Relaxed structures from a DFT study of these cases, among others:
- dicarbonyl(cyclopentadienyl)(ethyl)ruthenium adsorbed on a full inhibitor layer of acetic acid (bound by AcOH + OH* → C2H3O2* + H2O; 3.4 per nm²) on amorphous SiO2 with 4.1 OH per nm²
- the reaction O-H* + RuCpEt(CO)2 → O-RuEt(CO)2* + CpH (RuCpEt(CO)2 = dicarbonyl(cyclopentadienyl)(ethyl)ruthenium) at a full inhibitor layer of acetic acid (bound by AcOH + OH* → C2H3O2* + H2O; 3.4 per nm²) on amorphous SiO2 with 4.1 OH per nm²
- the reaction RuCpEt(CO)2 → Ru(C5H5)Et(CO)* + CO (RuCpEt(CO)2 = dicarbonyl(cyclopentadienyl)(ethyl)ruthenium) at a full inhibitor layer of acetic acid (bound by AcOH + OH* → C2H3O2* + H2O; 3.4 per nm²) on amorphous SiO2 with 4.1 OH per nm²
- the reaction [C2H3O2]* + RuCpEt(CO)2 → [C2H3O2]Ru(C5H5)Et(CO)* + CO (RuCpEt(CO)2 = dicarbonyl(cyclopentadienyl)(ethyl)ruthenium) at a full inhibitor layer of acetic acid (bound by AcOH + OH* → C2H3O2* + H2O; 3.4 per nm²) on amorphous SiO2 with 4.1 OH per nm²
- the reaction O-H* + RuCpEt(CO)2 → O-Ru(C5H5)(CO)2* + C2H6 (RuCpEt(CO)2 = dicarbonyl(cyclopentadienyl)(ethyl)ruthenium) at a full inhibitor layer of acetic acid (bound by AcOH + OH* → C2H3O2* + H2O; 3.4 per nm²) on amorphous SiO2 with 4.1 OH per nm²
- dicarbonyl(cyclopentadienyl)(ethyl)ruthenium adsorbed on a full inhibitor layer of acetic acid (bound by AcOH + OH* → C2H3O2* + H2O; 3.4 per nm²), less one molecule per cell, on amorphous SiO2 with 4.1 OH per nm²
- the reaction O-H* + RuCpEt(CO)2 → O-RuEt(CO)2* + CpH (RuCpEt(CO)2 = dicarbonyl(cyclopentadienyl)(ethyl)ruthenium) at a full inhibitor layer of acetic acid (bound by AcOH + OH* → C2H3O2* + H2O; 3.4 per nm²), less one molecule per cell, on amorphous SiO2 with 4.1 OH per nm²
- the reaction O-H* + RuCpEt(CO)2 → O-Ru(C5H5)(CO)2* + C2H6 (RuCpEt(CO)2 = dicarbonyl(cyclopentadienyl)(ethyl)ruthenium) at a full inhibitor layer of acetic acid (bound by AcOH + OH* → C2H3O2* + H2O; 3.4 per nm²), less one molecule per cell, on amorphous SiO2 with 4.1 OH per nm²

They can include metastable forms and reference structures, such as a clean host or a free molecule. Learned potentials proposed many of the starting structures, and made any amorphous part.

A slab (C16H30O65RuSi29), relaxed in r2SCAN+rVV10 with the first 34 atoms held:
141
Lattice="12.0481 0 0 -0.1842 12.0409 0 0 0 30" pbc="T T F"
H 6.495 8.504 6
H 1.397 2.37 6.221
H 5.891 4.253 6.189
H 11.44 11.547 6.235
O 0.269 11.591 6.618
O 0.771 2.226 6.933
O 8.161 3.645 7.092
H 10.633 4.226 7.212
Si 6.606 3.958 7.436
Si 6.571 8.685 7.449
Si 0.771 0.764 7.654
O 7.192 10.182 7.744
H 2.94 4.14 7.884
Si 9.444 3.98 8.027
O 5.941 2.668 8.148
O 7.549 7.546 8.092
O 5.076 8.57 8.086
O 2.237 0.405 8.21
O 6.488 5.182 8.481
O 9.145 0.083 8.704
O 11.695 0.874 8.784
O 9.067 5.368 8.81
O 3.884 10.753 8.875
O 9.703 2.679 8.951
Si 7.654 6.183 8.968
Si 7.948 10.878 9.001
Si 3.326 0.06 9.346
Si 10.2 1.178 9.301
Si 4.285 9.267 9.312
O 8.806 9.659 9.647
O 2.968 8.441 9.835
O 6.863 11.426 10.101
O 5.329 9.28 10.562
O 2.308 11.819 10.685
Si 3.001 4.3 9.329
O 2.992 5.893 9.481
O 4.469 1.165 9.661
Si 5.35 2.522 9.654
O 4.372 3.751 9.987
O 1.794 3.573 10.13
O 7.315 6.46 10.521
Si 2.836 7.028 10.591
O 6.542 2.648 10.754
O 10.341 1.104 10.906
Si 9.202 9.49 11.218
O 1.404 6.792 11.318
O 10.679 10.033 11.5
O 11.743 3.283 11.562
O 4.131 7.042 11.589
O 9.048 3.185 11.749
Si 1.314 3.316 11.66
O 9.017 7.976 11.736
Si 7.103 11.488 11.711
Si 10.461 2.374 11.919
Si 7.607 2.463 11.95
Si 4.974 8.406 11.923
Si 7.679 7.087 11.956
Si 2.009 0.295 12.134
O 7.911 0.884 12.056
O 8.181 10.373 12.095
O 1.977 1.927 12.208
O 0.323 11.829 12.355
O 6.411 7.95 12.522
O 1.752 4.577 12.607
O 5.868 11.279 12.739
Si 1.211 6.106 12.795
Si 11.412 10.631 12.811
O 4.003 9.253 12.895
O 8.011 5.932 13.028
O 2.754 11.616 13.251
O 10.723 1.844 13.411
O 7.051 2.861 13.426
O 11.745 6.07 13.411
O 0.208 9.373 13.372
O 1.948 7.237 13.716
H 5.805 4.708 13.826
O 10.369 11.289 13.884
H 4.993 6.255 14.035
Si 3.354 10.285 13.969
Si 1.138 8.496 14.37
Si 5.885 11.383 14.381
Si 10.249 0.74 14.486
C 5.256 5.32 14.537
Si 8.544 5.72 14.532
Si 7.323 1.94 14.743
O 9.153 4.235 14.655
O 6.112 0.885 14.805
O 8.684 1.078 14.775
H 4.332 4.834 14.844
Si 11.296 6.504 14.925
O 9.706 6.795 14.915
O 2.261 9.525 14.896
O 7.166 10.494 14.904
O 4.53 10.756 14.956
O 0.085 7.814 15.411
H 9.39 3.905 15.545
O 1.586 4.934 15.46
H 9.488 9.666 15.535
O 7.345 6.022 15.619
C 6.052 5.659 15.747
O 11.054 0.848 15.881
O 7.156 2.844 16.104
O 11.512 5.316 16.061
C 0.683 4.733 16.235
C 7.669 10.557 16.172
H 8.363 8.577 16.319
C 8.781 9.585 16.358
H 10.681 1.46 16.525
O 5.534 5.686 16.848
H 5.612 8.512 16.844
H 4.062 7.694 17.008
O 7.232 11.316 16.999
O 9.149 2.986 17.109
C 7.946 2.825 17.201
H 1.52 3.127 17.332
H 9.275 9.746 17.312
C 0.759 3.892 17.46
C 4.865 8.174 17.577
H 11.839 3.463 17.709
H 3.821 10.074 17.69
H 8.828 7.041 17.946
H 1.067 4.539 18.286
H 6.573 1.731 18.359
C 4.316 9.355 18.355
C 7.181 2.632 18.454
H 6.501 3.483 18.578
Ru 5.873 6.653 18.696
C 8.16 7.08 18.794
H 7.453 9.191 18.79
H 5.101 9.9 18.885
H 3.583 9.032 19.098
C 7.453 8.211 19.243
H 7.851 2.559 19.306
C 4.257 6.037 19.256
H 8.284 4.989 19.596
C 7.845 5.972 19.65
O 3.228 5.662 19.652
C 6.646 7.824 20.358
C 6.92 6.436 20.618
H 6.023 8.474 20.951
H 6.492 5.855 21.42
